Compound; Space group; System; Theory; Remark; Electron effective mass m* [m_0]
ordered W0.75Mo0.25Se2; Imm2, orthorhombic; -1.5% biaxial strain in the (010) plane; PBE+D3(BJ); doubtful; 0.43
YIn2N3 (yttrium indium nitride); C2/c, monoclinic; -; PBEsol; -; 0.14
Cu2InGaO4 (copper indium gallium oxide); P2/m, monoclinic; -3% uniaxial strain along [100]; revPBE+D3(BJ); doubtful: the gap is so narrow that the bands may be inverted; 0.46
monoclinic LiYO2; P21/c; -; PBE; -; 0.48
InGa5N6 (indium gallium nitride); Cm, monoclinic; +3% uniaxial strain along [001]; LDA; -; 0.14
Sc2InGaO6 (scandium indium gallium oxide); P-3m1, trigonal; -; MS2; -; 0.30
Al1 As1 Ga1 P1; Pmm2, orthorhombic; -2.4% biaxial strain in the (010) plane; PBE+D3(BJ); -; 0.34
PSN; Pmm2, orthorhombic; -; PBEsol; doubtful; 0.86
MgHg2ZnSe4 (magnesium mercury zinc selenide); Pmm2, orthorhombic; -; PBE; doubtful: the gap is so narrow that the bands may be inverted; 0.04
Mg2CdZnO4; Pm; -; LDA; -; 0.22
As1 Li2 O6 Ta1; R3, rhombohedral; -; PBEsol; -; 0.90
lithium orthoantimonate; Pmn2_1, orthorhombic; -; PBEsol; -; 0.52
silver(I) orthoborate; R-3c, rhombohedral; -0.75% biaxial strain in the (0001) plane; PBE; -; 0.59
CdZnTe2; R3m; +1% biaxial strain in the (0001) plane; PBE; -; 0.06
Mo3 S4 Te4 W1; Pm, monoclinic; +3% biaxial strain in the (001) plane; rev-vdW-DF2; -; 0.72
As1 Ba1 Cd1 F1; P4/nmm, tetragonal; +3% uniaxial strain along [001], other dimensions held; rev-vdW-DF2; -; 0.18